Computed values

clean TiN(100), reaction Ru(PhEt)(Et-chd) → Ru(PhEt)* + Et-chd* (Ru(PhEt)(Et-chd) = (1-ethyl-1,4-cyclohexadiene)(ethylbenzene)ruthenium) at a full inhibitor layer of acetylacetone (enol) (bound by Hacac → C5H7O2* + ½ H2; 3.4 per nm²), 1.78 nm² surface unit cell / optB88-vdW//r2SCAN+rVV10 (remark: not checked against measurements; a surface atom is drawn up, over an unknown barrier; from a constrained structure, not a true saddle; its electronic state is in doubt) / transition-state energy relative to the separated reactants 6.03 eV / surface reaction barrier starting from the adsorbed state 6.92 eV / change in transition-state energy due to the inhibitor (inhibited − uninhibited, most favorable site on each) 6.05 eV
pristine W(110), reaction Ru(EtCp)2 → Ru(EtCp)* + EtCp* (Ru(EtCp)2 = bis(ethylcyclopentadienyl)ruthenium) at a full inhibitor layer of butylphosphonic acid (bound by BuPO3H2 → PC4H10O3* + ½ H2; 5.4 per nm²), 1.48 nm² surface unit cell / optB88-vdW//r2SCAN+rVV10 (remark: not checked against measurements; a surface atom is drawn up, over an unknown barrier; from a constrained structure, not a true saddle; its electronic state is in doubt) / transition-state energy relative to the separated reactants 8.64 eV / surface reaction barrier starting from the adsorbed state 9.39 eV / change in transition-state energy due to the inhibitor (inhibited − uninhibited, most favorable site on each) 11.40 eV
pristine Ru(0001), reaction HfCp(NMe2)3 → C11H22HfN3* + H* (by C-H scission; HfCp(NMe2)3 = (cyclopentadienyl)tris(dimethylamido)hafnium) at a full inhibitor layer of methanethiol (bound by MeSH → CH3S* + ½ H2; 6.3 per nm²), 1.57 nm² surface unit cell / optB88-vdW//r2SCAN+rVV10 (remark: not checked against measurements; an unconfirmed saddle; the inhibitors move aside, over an unknown barrier) / transition-state energy relative to the separated reactants 1.17 eV / surface reaction barrier starting from the adsorbed state 2.01 eV / change in transition-state energy due to the inhibitor (inhibited − uninhibited, most favorable site on each) 3.35 eV
bare Cu(111), reaction Ru(EtCp)2 → C14H17Ru* + H* (by C-H scission; Ru(EtCp)2 = bis(ethylcyclopentadienyl)ruthenium) at a full inhibitor layer of pyrrole (bound by pyrrole → C4H4N* + ½ H2; 4.0 per nm²), less one molecule per cell,, 1.48 nm² cell / rev-vdW-DF2//r2SCAN+rVV10 (remark: not checked against measurements) / transition-state energy relative to the separated reactants 0.83 eV / surface reaction barrier starting from the adsorbed state 1.79 eV / change in transition-state energy due to the inhibitor (inhibited − uninhibited, most favorable site on each) 0.49 eV / E(adsorbed products) − E(separated reactants) 0.53 eV
amorphous Al2O3 with 7.2 OH per nm², reaction Ru(tmm)(CO)3 → Ru(tmm)(CO)2* + CO (Ru(tmm)(CO)3 = tricarbonyl(trimethylenemethane)ruthenium) at a full inhibitor layer of bis(dimethylamino)dimethylsilane (bound by SiMe2(NMe2)2 + H* → SiC4H12N* + C2H7N; 1.8 per nm²), 1.11 nm² cell / HSE06-D3(BJ)//r2SCAN+rVV10 (remark: not checked against measurements; from a constrained structure, not a true saddle; one patch of a glass that a learned potential made; the slab has a lower form) / transition-state energy relative to the separated reactants 2.04 eV / surface reaction barrier starting from the adsorbed state 2.61 eV / change in transition-state energy due to the inhibitor (inhibited − uninhibited, most favorable site on each) 1.28 eV
bare amorphous HfO2 substrate, reaction HfCl4 → HfCl3* + Cl*, 1.19 nm² surface unit cell / ωB97M-V//r2SCAN+rVV10 (remark: r2SCAN+rVV10 missed its lab check on barriers; an unconfirmed saddle; one patch of a glass that a learned potential made; other bonds change too) / transition-state energy relative to the separated reactants -3.92 eV
methylated amorphous SiO2 with 2.8 × 10¹⁴ Si-CH3/cm² and 1.4 × 10¹⁴ OH/cm² (SiOCH model), reaction O-H* + Ru(EtCp)2 → O-Ru(EtCp)* + EtCpH (Ru(EtCp)2 = bis(ethylcyclopentadienyl)ruthenium) at a full inhibitor layer of (tert-butyl)(dimethylamino)dimethylsilane (bound by SiMe2(tBu)(NMe2) + H* → SiC6H15* + C2H7N; 0.7 per nm²), 1.45 nm² surface unit cell / r2SCAN+rVV10 (remark: not checked against measurements; one patch of a glass that a learned potential made; the slab may have a lower form) / transition-state energy relative to the separated reactants 1.81 eV / surface reaction barrier starting from the adsorbed state 2.62 eV / change in transition-state energy due to the inhibitor (inhibited − uninhibited, most favorable site on each) 0.62 eV / E(adsorbed products) − E(separated reactants) 1.00 eV / reaction energy including product desorption, relative to the separated reactants 2.48 eV
amorphous Si3N4 with 4.3 NH2 and 4.3 NH per nm², reaction [C2H3O2]* + HfCl4 → Cl* + [C2H3O2]HfCl3 at a full inhibitor layer of acetic acid (bound by AcOH + NH2* → C2H3O2* + NH3; 4.3 per nm²), 1.16 nm² cell / r2SCAN+rVV10 (remark: not checked against measurements; its edge-sharing tetrahedra may be unusually reactive; one patch of a glass that a learned potential made; the slab has a lower form) / transition-state energy relative to the separated reactants 1.01 eV / surface reaction barrier starting from the adsorbed state 2.82 eV / E(adsorbed products) − E(separated reactants) -0.55 eV / reaction energy including product desorption, relative to the separated reactants 0.19 eV
amorphous Ta2O5, reaction Ta-O + NH3 → Ta-NH2 + H-O of one molecule with one Ta-O bond, at one 2.04 Å bond picked for a low transition state, with the attacked Ta bonded to 6 O, and the leaving O to 2 Ta at an angle of 110° to the bond / PBE0-D3(BJ) on r2SCAN+rVV10 geometries (remark: barely checked against measurements; a learned potential made the glass; other bonds change too; probably about 0.2 eV too low, to judge by coupled cluster on molecules; the search is unsure in glasses with a metal; the attacked bond doesn't fully break) / energy of the transition state with respect to the separated reactants (free molecule and glass) 0.08 eV
bare C54-TiSi2(001), reaction [CH3O]* + Ru(tmm)(CO)3 → [CH3O]Ru(tmm)(CO)2* + CO (Ru(tmm)(CO)3 = tricarbonyl(trimethylenemethane)ruthenium) at a full inhibitor layer of trimethoxy(propyl)silane (bound by Si(nPr)(OMe)3 → SiC5H13O2* + CH3O*; 1.3 per nm²), 1.57 nm² cell / rev-vdW-DF2//r2SCAN+rVV10 (remark: not checked against measurements; a higher saddle may lie on the way; a spectator ligand has slipped on or left its metal; an unconfirmed saddle; the slab has a lower form) / transition-state energy relative to the separated reactants 0.49 eV / surface reaction barrier starting from the adsorbed state 1.09 eV
SiBCN (amorphous, 8 at% H, model formula Si28B24N54C8H10), reaction Si-C + H2O → Si-OH + H-C of one molecule with one Si-C bond, site selected as typical, Si–C distance 1.81 Å, first shell of 2 N and 2 C for the attacked Si, 2 B and 2 Si for the leaving C, Si–C–neighbor angles 81°, 104°, 132° / r2SCAN on r2SCAN+rVV10 geometries (remark: barely checked against measurements; the glass is a bond-switching model; other bonds change too; this glass's gap and easiest reactions may be those of defects; probably about 0.2 eV too low, to judge by coupled cluster on molecules; the attacked bond doesn't fully break) / energy of the transition state with respect to the separated reactants (free molecule and glass) 2.54 eV / ΔE‡ relative to the molecule's lowest minimum beside the bond 3.07 eV